Simulation summary

BaMg3In2 [C2/m] by r²SCAN -> elastic stiffness constant C46 0.3 GPa
YTiAsO [P4/nmm] by r²SCAN -> number of electrons in occupied 4p states per As atom 3.9, occupied As 4p band center relative to the Fermi level -3.27 eV, number of electrons in occupied 2p states per O atom 4.9, occupied O 2p band center relative to the Fermi level -4.63 eV
C22H24O8 [P-1] by r²SCAN+rVV10 -> enthalpy of formation -0.3 eV per atom
Sr2ZnIn2 [C2/m] by r²SCAN -> bare intraband plasma frequency ħω_p 3.22 eV, lowest principal unscreened plasma frequency 2.42 eV, lowest plasmon excitation energy 10.39 eV, −ε′/ε″ (633 nm) 0.35, total solar absorptance of an opaque surface 43 %, visible light transmittance of a 10 nm film 31 %
CrCo3Ni [P-1] by r²SCAN -> enthalpy of formation 0.2 eV per atom
YNi2GeP [I4mm] by r²SCAN -> plasma energy 4.78 eV, Fermi velocity vF (rms) 5.56 ×10⁵ m/s, bulk resistivity × electron mean free path 12.3 ×10⁻¹⁶ Ω m², plasma frequency along the direction where it is lowest 4.18 eV, largest intraband plasma frequency 5.79 eV, ρ × λ (best axis) 9.12 ×10⁻¹⁶ Ω m²
RbLiS [P4/nmm] by r²SCAN+SOC -> magnitude of the valence-band spin splitting 0.00 meV, linear-in-k valence-band spin-splitting parameter 0.00 eV Å, spin splitting ΔCB 0.00 meV, CB spin-splitting coefficient α 0.00 eV Å
Sn4SbTeSe2 [P2/m] by r²SCAN+rVV10 -> plasma energy 4.14 eV, Fermi velocity vF (rms) 6.86 ×10⁵ m/s, bulk resistivity × electron mean free path 21.4 ×10⁻¹⁶ Ω m², plasma frequency along the direction where it is lowest 4.00 eV, largest intraband plasma frequency 4.21 eV, ρ × λ (best axis) 20.4 ×10⁻¹⁶ Ω m²
Sr4BiPt4O11 [P-1] by r²SCAN -> enthalpy of formation -1.8 eV per atom
BaLa2Ni [R3m] by r²SCAN -> magnetic moment 0.0 μB/atom
Nb3Mo2Pd [P4/mmm] by r²SCAN -> mean Bader effective charge QB of Nb 0.75 e, mean Bader effective charge QB of Mo -0.56 e, mean Bader effective charge QB of Pd -1.14 e
Mo4MnSi3 [I4/mcm] by r²SCAN -> D(EF) 0.42 per eV per atom
La4AgZn [P4/mmm] by r²SCAN -> principal EFG component Vzz at the Ag site -3.46 ×10²¹ V/m², EFG asymmetry (Ag) 0.00, principal EFG component Vzz at the Zn site -1.25 ×10²¹ V/m², EFG asymmetry (Zn) 0.00, magnitude of e²qQ/h at the Zn site 3.68 MHz, position of the highest-frequency peak in the zinc NQR spectrum 1.10 MHz
TiNb3B4 [Pmm2] by r²SCAN -> elastic stiffness constant C11 538 GPa, elastic stiffness constant C12 148 GPa, elastic stiffness constant C13 121 GPa, elastic stiffness constant C22 486 GPa, elastic stiffness constant C23 132 GPa, elastic stiffness constant C33 504 GPa
GaRhTaO6 [P42nm] by r²SCAN -> electron density-of-states effective mass 11 mₑ, effective density of states in the conduction band at 300 K 8.9e+20 cm⁻³, ΔE to next CB (same spin) 0.00 eV, hole effective mass 3.1 mₑ, m*_DOS,h 4.2 mₑ, 300 K effective density of valence-band states NV 2.1e+20 cm⁻³
YBiRuO6 [P-31c] by r²SCAN -> principal EFG component Vzz at the Y site 6.99 ×10²¹ V/m², EFG asymmetry (Y) 0.00, principal EFG component Vzz at the Bi site -0.60 ×10²¹ V/m², EFG asymmetry (Bi) 0.00, magnitude of e²qQ/h at the Bi site 6.16 MHz, position of the highest-frequency peak in the bismuth NQR spectrum 1.03 MHz
CH3N4NaO2 [P2_1/c] by r²SCAN+rVV10 -> enthalpy of formation -0.6 eV per atom
Na3B3O4(OH)4 [Cc] by r²SCAN shifted to the HSE06 gap -> n(0) 1.51, ion-clamped dielectric constant 2.28, refractive index at 589 nm 1.52, optical anisotropy Δn in the long-wavelength limit 0.033, 589 nm birefringence 0.034, νd 79
Sc5Bi2Sb2 [Cmce] by r²SCAN -> magnitude of the spin contribution to the scandium magnetic moment in the presence of SOC 0.37 μ_B, net spin moment with SOC 2.83 μB per formula unit
Hf2Mn [P-3m1] by r²SCAN -> D(EF) 0.38 per eV per atom
Cu2PuO2(PO4)2 [C2/m] by r²SCAN -> B/G ratio 2.30, longitudinal elastic wave velocity (vl) 4.97 km s⁻¹, S-wave velocity VS 2.61 km s⁻¹, mean sound velocity vm 2.92 km s⁻¹, Debye temperature 369 K, minimum lattice contribution to the thermal conductivity 1.0 W/(m·K)
Nb4AuC2O [P-6m2] by r²SCAN -> bare intraband plasma frequency ħω_p 4.46 eV, lowest principal unscreened plasma frequency 2.76 eV, lowest plasmon excitation energy 17.05 eV, −ε′/ε″ (633 nm) 0.25, total solar absorptance of an opaque surface 40 %, visible light transmittance of a 10 nm film 25 %
NbMoGaC [P63mc] by r²SCAN -> plasma energy 4.56 eV, Fermi velocity vF (rms) 4.49 ×10⁵ m/s, bulk resistivity × electron mean free path 11.8 ×10⁻¹⁶ Ω m², plasma frequency along the direction where it is lowest 2.93 eV, largest intraband plasma frequency 5.19 eV, ρ × λ (best axis) 9.34 ×10⁻¹⁶ Ω m²
Mg3RhCu2In3 [P-62m] by r²SCAN -> bulk elastic modulus 76 GPa